Calculated properties

According to transition-state theory on r2SCAN+rVV10, the reaction O-H* + CoCp(CO)2 → O-Co(CO)2* + CpH (CoCp(CO)2 = dicarbonyl(cyclopentadienyl)cobalt) on methyl-terminated amorphous SiO2 with residual OH (2.8 Si-CH3 and 1.4 OH per nm²), a model of SiOCH (1.45 nm² surface unit cell, gas-phase pressure of 10 Pa) (remark: this method missed its lab check on sticking probabilities; a structure isn't fully relaxed; one patch of a glass that a learned potential made; the slab may have a lower form) has a log₁₀ of the net reaction rate per surface site (s⁻¹) at 150 °C, side reactions ignored of -15.2, a log₁₀ of the net reaction rate per surface site (s⁻¹) at 250 °C, side reactions ignored of -11.7, a log₁₀ of the net reaction rate per surface site (s⁻¹) at 350 °C, side reactions ignored of -9.7 and a log₁₀ of the net reaction rate per surface site (s⁻¹) at 450 °C, side reactions ignored of -8.4.
According to scalar-relativistic r2SCAN, a free pair of neutral carbon and strontium atoms (lowest-energy state found, ratio of the interatomic potential to the unscreened nuclear repulsion) (remark: not checked against measurements) has a screening function at an interatomic distance of 0.4 Å of 0.116, a screening function at an interatomic distance of 0.45 Å of 0.0947, a screening function at an interatomic distance of 0.5 Å of 0.0782, a screening function at an interatomic distance of 0.6 Å of 0.0551, a screening function at an interatomic distance of 0.7 Å of 0.0394 and a screening function at an interatomic distance of 0.8 Å of 0.0275.
At the r²SCAN level, the point defect Cr_i in ferroelectric orthorhombic hafnium(IV) oxide (remark: this charge state isn't settled) shows a shortest Cr–O bond length, q = +6 of 1.74 Å.
According to ωB97M-V/SMD//B3LYP-D4 with 12 explicit outer waters, aqueous [Zn(H2PO4)(H2O)5]⁺ (octahedral, singlet, ligand bound by 1 phosphoryl O, protonated at phosphoryl O ×2; ligand, in any protonation state: phosphate) has a net IAO charge on the outer-sphere waters of 0.31 e.